According to DFT-PBEsol, −2%-strained (111)-oriented diamond with fluorine surface termination has an E_grafting of 1.31 eV per site. At the DFT-PBE level, the oxygen-bridged dimer HO–Si(NH)–O–Si–CN at a strain of +1.5% shows a ΔE(strain + steric) of 0.48 eV per dimer. At the LDA level, (111)-oriented germanium strained by +1.2% and fully capped with CH3 and SH groups in a 2:1 ratio shows an E_grafting of 0.0940 eV per site and an IE of 4.35 eV. According to DFT (r2SCAN), Th3Cu4Sn4 [#71] has a total magnetic moment per atom of 0.00 Bohr magnetons per atom. According to r2SCAN+rVV10, the (001) surface of K2CdI2F2 [I4/mmm] has an EA (semi-local DFT) of 3.56 eV and a semilocal ionisation potential IP = E_vac − EV of 6.61 eV. According to DFT-PBE, L12 Pt3Ga has a density of 17.75 g/cm3, a ΔE vs. competing phases of 15 meV/atom, an atomisation energy per atom of 5.24 eV atom⁻¹ and a N(EF) of 0.74 per eV per atom. According to DFT (r2SCAN), DyNiC2 [#38] has a density of 8.47 g/cm3, a ΔE vs. competing phases of -77 meV/atom and a N(EF) of 0.27 per eV per atom. According to LDA (charged gate), Br/Si2/CH3 under 2% compressive strain with a hole density of 5×10¹² cm⁻² has a Stark-induced change in the band gap of 22 meV, an applied gate voltage of -1.05 V and a capacitive equivalent oxide thickness (CET) of 1.47 nm.